CaTiO3 (perovskite, 8 f.u. cell, 6 Zr in place of Ti), one SQS realization, zero-stress geometry, s.g. P21, a ≤ b ≤ c in pseudocubic notation; r2SCAN+rVV10 (remark: this method missed its lab check; the cell is polar, so this may be a frozen ferroelectric's response); soft-mode frequency along the a axis: 129 1/cm; b-axis soft-mode frequency: 124 1/cm; soft-mode frequency along the c axis: 76 1/cm; fraction of the a-axis ionic permittivity due to the soft mode: 0.13; relative weight of the soft mode in the phonon part of the permittivity (E ∥ b): 0.21; relative contribution of the soft mode to the lattice dielectric constant along c: 0.12
Ge(100)-(2×1), with one OH and one H on each dimer, and every OH on the same side of the row, surface O atom (bonded to Ge, and to Hf of the adsorbate; level with the adsorbate-free surface's top heavy atom) beside the adsorbed product of the step O-H* + Hf(NEtMe)4 → O-Hf(NEtMe)3* + HNEtMe, coverage 0.78 per nm²; HSE06 ΔSCF on r2SCAN+rVV10 geometries (remark: its lab check passed, but had no case like this; the product may have lower forms); O 1s binding energy (referenced to the vacuum level of the adsorbate-free surface, calibrated to one measured line): 534.72 eV
pseudomorphic Ru overlayer on clean ZrN(100), coverage of 1 monolayer; r2SCAN+rVV10; work function (WF): 3.45 eV; shortest distance between the first layer and substrate N atoms: 1.98 Å; net atomic charge from Bader analysis, per first-layer atom: -0.40 e; surface-layer spin moment per atom, magnitude, from Hirshfeld analysis: 0.00 μB; εd − EF (top layer): -0.90 eV
B4 ZnO, Cu-for-Zn substitution neighboring a vacancy on the Zn sublattice, minimum-energy configuration at every charge state; HSE06 (remark: not checked against measurements); CTL (-1/-2) referenced to the valence band edge, cell volume changed hydrostatically by -1.5%: 1.183 eV; CTL (-1/-2) referenced to the valence band edge, cell volume changed hydrostatically by +1.5%: 1.150 eV; defect level E(-1/-2) − Ev, (001) biaxial strain of -2%: 1.203 eV; defect level E(-1/-2) − Ev, (001) biaxial strain of +2%: 1.137 eV; (-1/-2) charge transition level above the VBM at -1% strain under uniaxial stress along [100], most favorable defect orientation: 1.163 eV; (-1/-2) charge transition level above the VBM at +1% strain under uniaxial stress along [100], most favorable defect orientation: 1.146 eV
vapor-phase oxidative addition (OA) step Ru(CO)3 + SiH2Cl2 → Ru(SiH2Cl)Cl(CO)3; ωB97X-D3(BJ); atomic charge of Ru in the first reactant from Hirshfeld population analysis: 0.20 e; second reactant's reacting Si–Cl bond length: 2.04 Å; Si-Cl Mayer BO (reacting bond, reactant 2): 1.18; Hirshfeld charge of the silicon atom in the second reactant: 0.35 e
the reaction CHCOH* → COH* + CH* on Rh(111); rev-vdW-DF2 (remark: this method missed its lab check; no saddle, as the path falls straight to the products); energy barrier of the proposed pathway from the adsorbed reactant: 0.44 eV; apparent barrier along the proposed path, referenced to the gas-phase reactant: -3.04 eV
the reaction Al(C2H5)(Cp)* → Al(Cp)* + C2H5* on Al/Rh-terminated RhAl(110); harmonic transition-state theory on r2SCAN+rVV10//rev-vdW-DF2 (remark: the same calculation in rev-vdW-DF2 missed its lab check on barriers); log₁₀ of the forward rate constant kf (s⁻¹) at 200 °C: 0.6; log₁₀ of the forward rate constant kf (s⁻¹) at 300 °C: 2.9; log₁₀ of the forward rate constant kf (s⁻¹) at 400 °C: 4.6; 300 °C reverse rate constant per site at unit coverages, log10(k/s⁻¹): 4.5
SiC in F-43m, P on Si's site at the perfect screw dislocation, Burgers vector 1/2⟨110⟩, line along ⟨110⟩, core structure: glide set, reconstructed with a double period, one defect per 12.3 Å of line; HSE06 on r2SCAN geometries (remark: not checked against measurements); lowest-formation-energy charge state in the dislocation core, EF at midgap: 1 e; most stable charge state in the bulk with the Fermi level at mid-gap: 1 e
amorphous Si3N4 surface with 4.3 NH2 nm⁻² and 4.3 NH nm⁻², reaction [C3H4F3S]* + MoO2Cl2 → Cl* + [C3H4F3S]MoO2Cl at a full inhibitor layer of CF3C2H4SH (bound by CF3C2H4SH + NH2* → C3H4SF3* + NH3; 3.4 per nm²), 10 Pa gas pressure, 1.16 nm² cell; transition-state theory on ωB97M-V//r2SCAN+rVV10 (remark: not checked against measurements; from a constrained structure, not a true saddle; its edge-sharing tetrahedra may be unusually reactive; one patch of a glass that a learned potential made; the slab has a lower form; the true top may be higher; with estimated vibrations); Arrhenius activation energy Ea with the adsorbed state as initial state, T = 400 °C: 0.34 eV; lg(k/s⁻¹) for the reaction starting from the adsorbed state, 400 °C: 9.8; log10 of the back-reaction rate constant in s⁻¹ at 400 °C: 10.0; log10 of the reaction probability per impingement at T = 400 °C: -3.5
β-MgPd3; PBEsol + Boltzmann transport with electron-phonon scattering (remark: the same calculation in r2SCAN missed its lab check); phonon contribution to the electrical resistivity at 295 K: 9.01 uOhm cm; carrier mean free path of the electrons at 295 K, as the ρλ product over the electron-phonon resistivity: 8.36 nm
B2H6 on an initially clean, non-crystalline InGaZnO4 surface, non-dissociative adsorption, θ = 0.86 nm⁻²; r2SCAN+rVV10 (remark: one small patch, and a learned potential made the glass; at best metastable, as a reacted form is lower in r2SCAN+rVV10); deformation energy of the surface: 0.09 eV; adsorbate strain energy (distortion/interaction analysis): 0.08 eV; adsorbate-surface interaction energy relative to the deformed fragments: -0.94 eV; E_ads,nl (nonlocal dispersion part of the adsorption energy): -0.20 eV
interstitial O in the subsurface of Al-terminated Al3Ti(110), least tightly bound of 7 adsorbed O per cell (10.0 per nm²), incorporated at its most favorable site 2.15 to 5 Å into the slab, with the others kept on the surface; RPBE on rescaled rev-vdW-DF2 geometries (remark: the same calculation in rev-vdW-DF2 missed its lab check on pure metals; the layer reconstructs the surface, and other reconstructions may be lower; reference state: metastable, as a structure with one of the layer's atoms under the surface lies lower); relative energy vs. surface O: 1.64 eV
isolated Mg⁰–In⁰ atom pair, lowest electronic state found, head-on collision, vs. center-of-mass energy; scalar-relativistic ωB97M-V (remark: not checked against measurements); distance of closest approach at 1 eV: 2.269 Å; distance of closest approach at 3 eV: 2.000 Å; distance of closest approach at 10 eV: 1.630 Å; distance of closest approach at 30 eV: 1.302 Å; distance of closest approach at 100 eV: 1.009 Å; distance of closest approach at 300 eV: 0.765 Å
wurtzite GaN with 16.7% Ca and 16.7% Ti on the cation sublattice, unstressed, one Ga32Ca8Ti8N48 SQS, uniform polarity inversion across the flat-layer hexagonal state; r2SCAN (remark: not checked against measurements); ferroelectric switching barrier: 281.5 meV per formula unit; ΔE between final and initial polarization states, E_final − E_initial, with dopants kept on their original sites: 1.0 meV per formula unit; c-axis spontaneous polarization, half the polarization change on switching: 120.2 μC cm⁻²
R3m InGaZnO4 with 11.1% of the Ga atoms replaced by Ge (1.4×10²¹ cm⁻³), host crystal with unmixed Ga and Zn layers at its undoped r2SCAN lattice constants, regularly spaced neutral dopants, without spin-orbit effects; TASK on r2SCAN geometries (remark: the same calculation in HSE06 missed its lab check); cc component of the optical mass tensor for undoped host bands rigidly filled to the same electron density: 0.557 m_0; optical mass tensor component normal to c for undoped host bands rigidly filled to the same electron density: 0.444 m_0
MgPt5As (magnesium platinum arsenide) in P4/mmm, No. 123, r2SCAN-optimized geometry; r2SCAN + Boltzmann transport with a constant mean free path (remark: not checked against measurements); relative resistivity change in a transverse magnetic field (orbital effect, averaged over three axes, B times mean free path of 100 T nm): 1.4 %; relative resistivity change in a transverse magnetic field (orbital effect, averaged over three axes, B times mean free path of 1000 T nm): 31 %; longitudinal orbital MR ratio [ρ(B) − ρ(0)]/ρ(0) at Bℓ = 100 T nm, three-axis mean: 0.44 %; longitudinal orbital MR ratio [ρ(B) − ρ(0)]/ρ(0) at Bℓ = 1000 T nm, three-axis mean: 12 %
gaseous Ni(CO)2(CNMe), name: dicarbonyl(methyl isocyanide)nickel; binary-encounter-Bethe (BEB) theory on Hartree-Fock orbitals with an ωB97M-V threshold (remark: not checked against measurements; its ionization threshold is unsure; Hartree-Fock's electronic state may differ from DFT's); rate coefficient for ionization by electron impact (Maxwell–Boltzmann distribution, k_BT_e = 2 eV): 3.8e-16 m³/s; rate coefficient for ionization by electron impact (Maxwell–Boltzmann distribution, k_BT_e = 3 eV): 2.3e-15 m³/s; rate coefficient for ionization by electron impact (Maxwell–Boltzmann distribution, k_BT_e = 5 eV): 1.4e-14 m³/s; rate coefficient for ionization by electron impact (Maxwell–Boltzmann distribution, k_BT_e = 10 eV): 7.8e-14 m³/s
splitting of chemisorbed SiHCl into adsorbed SiH and a chlorine adatom on Si-terminated Mo3Si(110); r2SCAN+rVV10//rev-vdW-DF2 (remark: not checked against measurements); surface reaction energy ΔE, each adsorbate in its own cell: 0.08 eV
bare Mo(110) surface, Cl atom (bonded to 3 Mo of the surface) of the adsorbed product of the step SiCl4 → SiCl3* + Cl*, adsorbed at a surface density of 0.89 × 10¹⁴ per cm²; RPBE ΔSCF on r2SCAN+rVV10 geometries (remark: its lab check passed, but had no case like this; the product may have lower forms); Fermi-referenced Cl 2p3/2 XPS binding energy calibrated to a single measured peak: 199.41 eV
Ti dopant on the Hf site at the 180° (010) domain wall in orthorhombic Pca2_1 HfO2, unflipped tetragonal distortion, zero polar-layer shift across the wall, q = 0, defect at x = 0, y = 0, z = 0 of the nonpolar parent cell, areal density 1/(53 Å²) on the wall, wall migration with oxygen remaining in the same tetrahedral hole; r2SCAN+rVV10 (remark: not checked against measurements); barrier to the wall stepping through the defect in the more favorable direction: 0.243 eV; barrier to the wall stepping through the defect in the less favorable direction: 0.361 eV; largest overall uphill energy for the domain wall to get past the defect, easier of the two directions: 0.530 eV; maximum cumulative energy rise as the domain wall passes the defect, harder direction: 0.531 eV; barrier to domain-wall motion in the defect-free reference, same wall area: 0.264 eV
amorphous oxide with a metal composition of In:Ga:Zn = 2:3:1, O atom (neighbours Ga at 1.92 Å (which has 5 O), In at 2.10 Å (3 O), In at 2.25 Å (5 O); 2.56 Å from the defect) at an O vacancy (charge +1; the missing O was bonded to 3 In; nearest metals In at 1.7 Å, In at 2.2 Å, In at 2.3 Å, Ga at 3.1 Å and Zn at 3.4 Å); HSE06 on r2SCAN geometries (remark: not checked against measurements; a learned potential made the glass; this form is never the stable one in HSE06); ¹⁷O a_iso: -74.0 MHz; smallest-magnitude principal value of the ¹⁷O hyperfine tensor: -55.0 MHz; intermediate-magnitude ¹⁷O A-tensor principal component: -55.0 MHz; ¹⁷O HFC tensor principal value of greatest magnitude: -113 MHz
gas-phase dissociative ionization e⁻ + IrCp(cod) → Ir(cod)⁺ + Cp + 2 e⁻, cod: 1,5-cyclooctadiene; PBE0-D3(BJ)//ωB97X-D3(BJ) (remark: not checked against measurements); 0 K thermochemical threshold energy: 10.72 eV
the aqueous conversion of [Fe(C6H5O2)(H2O)4]²⁺ (octahedral, sextet, ligand bound by 1 phenolic O and 1 phenolic OH, protonated at coordinated phenolic O) to [Fe(C6H5O2)(H2O)5]²⁺ (octahedral, sextet, ligand bound by 1 phenolic O, protonated at phenolic O), balanced by liquid water; ligand, in any protonation state: catecholate; ωB97M-V/SMD//B3LYP-D4 with 12 explicit outer waters and a learned potential's vibrations (remark: not checked against measurements; unsure by about 10 kJ/mol; a ligand is largely a radical, so the oxidation state is only formal); change in standard Gibbs free energy at 25 °C: 8.0 kJ/mol
Si_i in amorphous W36Si14N50, atom relaxed after insertion at the largest voids, unweighted mean over sites; r2SCAN (remark: not checked against measurements; a learned potential made the glass); heat of solution relative to bulk Si: 0.03 eV
gas-phase dissociative electron attachment e⁻ + Ir(MeCp)(CO)2 → Ir(MeCp)(CO)⁻ + CO; ωB97M-V//ωB97X-D3(BJ) (remark: not checked against measurements); 0 K thermochemical threshold energy: 1.32 eV
orthorhombic Pca2₁ ZrO2, stress-free, single domain, axis 1 the long one and 3 along the polarization as counted from fluorite; r2SCAN+rVV10 (remark: not checked against measurements); C11: 379 GPa; C22: 389 GPa; C33: 375 GPa; C23: 126 GPa; C13: 111 GPa; C12: 148 GPa
SiF2CH3* decomposition to CH3* + SiF2* on an Si-terminated PtSi(011) slab with axes labelled so that b < a < c; r2SCAN+rVV10//rev-vdW-DF2 (remark: the same calculation in rev-vdW-DF2 missed its lab check); activation energy from the adsorbed reactant: 1.28 eV
amorphous form of Ga2O3, Ga atom (bonded to 6 O at 1.88 to 2.04 Å), non-defective cell, melt-quench realization 4; r2SCAN with semicore states (remark: such values missed their lab check; a learned potential made the glass); C_Q (e²qQ/h) of ⁷¹Ga: -14.1 MHz
amorphous HfO2 with 6.7 OH per nm², surface Hf atom (bonded to 6 O, and to Cl of the adsorbate; 3.3 Å below the adsorbate-free surface's top heavy atom; one of 2 alike) beside intact adsorbed ZrCl4, coverage 0.84 per nm²; PBEsol ΔSCF on r2SCAN+rVV10 geometries (remark: its lab check passed, but had no case like this; one small patch, and a learned potential made the glass; its calibration, in a metal, may not carry over; a bond of the surface opens; less sure for a transition metal in a compound); Hf 4f7/2 binding energy (referenced to the vacuum level of the adsorbate-free surface, calibrated to one measured line): 20.33 eV
silicon-rich amorphous SiN:H containing 13 at.% hydrogen (modeled as Si52N56H16), reaction Si-N + NH3 → Si-NH2 + H-N of one molecule with one Si-N bond, avg. over 3 typical bond sites; PBE0-D3(BJ) on r2SCAN+rVV10 geometries (remark: the same calculation in r2SCAN+rVV10 missed its lab check on reaction energies; the glass is a bond-switching model; many such bonds gave no path; at some sites the attacked bond doesn't fully break; at some sites it includes a lasting rearrangement of the glass); energy of the product minus that of the free molecule plus the empty glass: 1.43 eV
gaseous InHBr⁻, singlet, anion of: bromohydridoindium; ωB97X-D3(BJ); Hirshfeld partial charge on indium: -0.18 e; Hirshfeld partial charge on hydrogen: -0.28 e; Hirshfeld partial charge on bromine: -0.54 e
interstitial Co atom in amorphous hydrogenated silicon carbonitride, a-SiCN:H, containing 39 at.% H, charge q = +1, EF − E_VBM = Eg/2, mean of the per-cell minimum-energy sites; r2SCAN (remark: not checked against measurements; the glass is a bond-switching model; the glass settled further in some cells); heat of solution relative to bulk Co: 2.35 eV; solution energy referenced to the isolated Co atom: -2.27 eV